Computed values

Within r2SCAN+rVV10, WY₆O₁₂ [R3̄, No. 148] is found to have a shear modulus of 75 GPa and a Young's modulus of 195 GPa.
Within r2SCAN+DMFT at 600 K with a fixed double counting, OsMn [Pm3̄m, No. 221] (double counting: fixed, bands: r2scan, kelvin: 600) is found to have a resistivity's change with a tenth of the assumed scattering rate of 24 %, a paramagnet's power factor at 600 K by DMFT of 0.2 μW/(cm K²) and a paramagnet's electronic thermal conductivity at 600 K by DMFT of 26.2 W/(m K).
Within r2SCAN meta-GGA, RbNaTa2O6 [Amm2] is found to have an electronic permittivity by r2SCAN of 4.85.
Within r2SCAN meta-GGA, the (201̄) face of W₂Ho₂C₃ [C2/m, No. 12] is found to have a work function of 2.60 eV.
MoScGe [Pnma, No. 62] was studied in r2SCAN, with independent particles, where its film's extinction coefficient k at 365 nm equals 2.73 and its film's refractive index n at 365 nm equals 2.69.
Co [Im3̄m, No. 229] was studied in r2SCAN, with independent particles, where its film's extinction coefficient k at 365 nm equals 3.61 and its film's refractive index n at 365 nm equals 2.37.
ordered Cd₀.₈Zn₀.₂S [R3m, No. 160] was studied in r2SCAN meta-GGA, where its energy of formation equals -0.82 eV per atom.
Within r2SCAN meta-GGA, WV₇ [Im3̄m, No. 229] is found to have a redness a* less yellowness b* of -4.8.
HfSc₂Se₄ [Cmmm, No. 65] was studied in r2SCAN, from the Fermi surface, where its mean plasma frequency equals 3.86 eV.
The (001) surface of TmRuPO [P4/nmm] was studied in r2SCAN meta-GGA, where its surface energy equals 1.26 J/m².
Sc₄GeTe₃ [Cmmm, No. 65] was studied in r2SCAN+rVV10, where its energy of formation equals -1.29 eV per atom.
Within r2SCAN meta-GGA, K₅C₃N₆ [Im3̄m, No. 229] is found to have a largest atomic moment of 0.08 μB, a magnetisation of 0.05 T, a size of the spin polarisation at Fermi level of 100 % and a lead of parallel spins over the best other order of 11 meV per magnetic atom.
Zn₂CaO₃ [Cmc2₁, No. 36] was studied in r2SCAN, Reuss's bound at 300 K, where its Reuss bulk modulus at 300 K by r2SCAN equals 114.5 GPa.
Sr5Ti5O13 [P-1] was studied in r2SCAN meta-GGA, where its bulk modulus equals 140 GPa.
Tl₂CdLi₃ [P4/mmm, No. 123] was studied in r2SCAN meta-GGA, where its computed band gap equals 0.00 eV.
Mo₃Ti [Immm, No. 71] was studied in r2SCAN, from the Fermi surface, where its mean plasma frequency equals 6.04 eV.